DFT results

| Formula | Symmetry | System | Theory | Remark | Calculated band gap [eV] | expt. |
|---|---|---|---|---|---|---|
| cubic VPt3 | Pm-3m, No. 221 | - | r²SCAN+rVV10 | - | 0.00 | - |
| Cu2InAlSe4 | I-4 | - | HSE06 | - | 1.46 | - |
| tetragonal YScCuAg | P4mm, No. 99 | - | HSE06 | - | 0.00 | - |
| monoclinic Ti2Rh3Au | P2/m, No. 10 | - | HISS | - | 0.00 | - |
| tetragonal V2Pd3 | I4/mmm, No. 139 | - | HSE06 | - | 0.00 | - |
| tetragonal SrCaSb | I4/mmm, No. 139 | pressure: 4 GPa | r²SCAN+rVV10 | doubtful: the gap is so narrow that the bands may be crossed or inverted | 0.02 | - |
| orthorhombic ZnAlGaO4 | Imma, No. 74 | - | HSE06 | - | 5.11 | - |
| tetragonal AlRh2Si | P4/mmm, No. 123 | - | LDA+SOC | - | 0.00 | - |
| RbNbO3 | R3m | - | r2SCAN | - | 3.05 | - |
| Sc3ZnGa2 | P4/mmm | - | HSE06 | - | 0.00 | - |
| triclinic Zn6S2TeSe3 | P1, No. 1 | - | GW (G₀W₀@r²SCAN) | - | 2.64 | - |
| SnGeSeTe | R3m | - | HISS | - | 0.77 | - |
| Pt2Pd2Zn | C2/m | - | HSE06 | - | 0.00 | - |
| BaNiGa | P63/mmc | - | HSE03 | - | 0.00 | - |
| rhombohedral YWN3 | R3c, No. 161 | -2% [11-20] uniaxial strain | HSE06 | - | 2.33 | - |
| monoclinic KZrO3 | C2/m, No. 12 | - | HSE06 | doubtful: two programs disagree under PBEsol | 4.88 | - |
| tetragonal VMn2 | I4/mmm, No. 139 | - | BLYP | - | 0.00 | - |
| tetragonal PtCu | P4/nmm, No. 129 | - | MS0 | - | 0.00 | - |
| orthorhombic ordered Mg0.75Cd0.25O | Pmmm, No. 47 | +0.75% [100] uniaxial strain | PBEsol+D3 | - | 1.81 | - |
| monoclinic Hg3NI3 | Pm, No. 6 | - | r²SCAN+rVV10 | - | 0.26 | - |
| orthorhombic SrPb4S5 | Immm, No. 71 | - | DD-r²SCANH | - | 1.62 | - |
| monoclinic LuHfPd2 | Pm, No. 6 | - | PBEsol | - | 0.00 | - |
| rhombohedral ordered ZnS0.75Te0.25 | R3m, No. 160 | -4.5% [0001] uniaxial strain | PBE0 | - | 2.09 | - |
| trigonal ordered Zr0.5Ti0.5C | P-3m1, No. 164 | at the lattice parameters of ZrTiN2 | LDA | - | 0.00 | - |
| gamma-InSe | R3m | - | rev-vdW-DF2 | - | 0.16 | band gap 1.32 eV (rhombohedral, indirect) |
| Sc3S2 | R-3m | +1.2% uniaxial strain along [0001] | HSE06 | - | 0.00 | - |
| rhombohedral KClF2 | R-3m, No. 166 | - | WC | - | 3.22 | - |
| SrCu2GaSn | Imm2 | on the lattice of SrAg2GaSn | HSE06 | - | 0.00 | - |
| AlB2P2Sb | P3m1 | - | HSE06 | - | 0.99 | - |
| LaLuCu2O2Se2 | P4mm | - | HSE06 | - | 2.13 | - |
| trigonal TlInRuH6 | P312, No. 149 | - | LDA | - | 0.88 | - |
| monoclinic HfSe2I2 | C2/m, No. 12 | - | evGW0@r²SCAN | - | 2.64 | - |